formula  symmetry  method  result
Ba2Zn2P2O  C2/m, no. 12  r2SCAN meta-GGA  average frequency weighted by the Ba partial VDOS 89 1/cm; average frequency weighted by the Zn partial VDOS 146 1/cm; average frequency weighted by the P partial VDOS 238 1/cm; average frequency weighted by the O partial VDOS 283 1/cm
ScIr2In  P4/mmm, no. 123  PBEsol + SOC  electron-phonon resistivity at 300 K 13.0 micro-ohm cm